diffusion of the interstitial O along the (211) twin boundary in θ-CuAl2 was studied in GGA-PBEsol (remark: not checked against measurements), where its ΔE_seg (reference: same defect in bulk CuAl2, negative = segregation favored) equals -0.41 eV.